Calculated properties

Compound	Space group	System	Method	E_vac − EF [eV]
RhPdSn(013) slab	Pnma, orthorhombic	-	r²SCAN	4.74
YPdIn(303̄2) slab	P6̄2m, hexagonal	-	r²SCAN	3.67
Fe₈Al₂Ge(112) slab	C2/m, monoclinic	-	r²SCAN	4.65
Sr₅Ti₅O₁₃(101̄) slab	P1̄, triclinic	-	r²SCAN	2.87
ordered Hf₀.₅Ti₀.₅N(110) slab	P4/mmm, tetragonal	-	r²SCAN	2.29
W2N	P63/mmc	(10-10) surface	r²SCAN+rVV10	4.98
Mg2CoZn3	R-3m	(21-31) surface	r²SCAN	3.89
Li₂HgBi(112) slab	I4/mmm, tetragonal	-	r²SCAN+rVV10	4.02
LaMg₂Ni₉(101̄4) slab	R3̄m, rhombohedral	-	r²SCAN	3.90
TlTeSe₂(11̄1) slab	P1̄, triclinic	-	r²SCAN+rVV10	4.89
ZrTi₂Sb(112) slab	P4₂/mmc, tetragonal	-	r²SCAN	3.50
Dy₂Hg₃(112) slab	I4/mmm, tetragonal	-	r²SCAN	3.53
Ti₃Co₄Zn(011̄8) slab	R3̄m, rhombohedral	-	r²SCAN	4.40
La₂SeCl₂(0001) slab	R3̄m, rhombohedral	-	r²SCAN+D4	3.76
Ca2ZnSi3	Fmmm	(012) surface	r²SCAN	3.89
TiAs(101̄2) slab	P6₃/mmc, hexagonal	-	r²SCAN	3.59
Ba₈Bi₄O₃(101̄) slab	C2, monoclinic	-	r²SCAN+rVV10	2.14
Sc4GaTe	Pnma	(101) surface	r²SCAN	3.07
V₅Ge₃(101) slab	I4/mcm, tetragonal	-	r²SCAN	4.25
Zr5Ni4Al	P4/m	(310) surface, no spin	r²SCAN	3.85
Zr₄Al₅(101) slab	I4/mmm, tetragonal	-	r²SCAN	3.89
Ca₂LaZn(010) slab	Cmcm, orthorhombic	-	r²SCAN+rVV10	3.02
GdGa(010) slab	Cmcm, orthorhombic	-	r²SCAN	2.83
Fe₅Al₆(123) slab	Immm, orthorhombic	-	r²SCAN	4.60